First-principles data

| Compound | Symmetry | Theory | Result |
|---|---|---|---|
| TiTaCoAl₅ | P4/mmm | WC+SOC | theoretical energy gap 0.00 eV |
| Hf4S5Se2Te | Cm | PET-OMat-S (machine-learned potential) | modulus of rigidity (Hill average) 25.52 GPa; Hill-averaged Young's modulus 63.62 GPa; Hill-averaged Poisson ratio 0.247; longitudinal acoustic velocity (polycrystalline average) 3.449 km/s; transverse wave speed cT in a polycrystalline solid 2.000 km/s; elastic Debye temperature θD 225.5 K |